First-principles data

Calculations on Ta4Ni3PtB4 (No. 6) (double counting: fixed, bands: r2scan, kelvin: 600) with r2SCAN+DMFT at 600 K with a fixed double counting, paramagnetic yield a paramagnetic DMFT band gap of 0.0 eV, a DMFT mass enhancement of 1.07, a γ_DMFT per f.u. of 2.3 mJ/(mol K²), a maximum persistent local moment μ_loc (one Cartesian component, paramagnetic DMFT) of 0.04 μ_B and a maximum instantaneous local moment along a single axis (DMFT) of 1.06 μ_B. With r²SCAN, we obtain for Sc29Ta8Ag43 (No. 121) an E_form of -0.18 eV atom⁻¹.